Calculated properties

r²SCAN run on Sr2ScGaO5 (Ima2) finished: calculated band gap E_g = 3.4 eV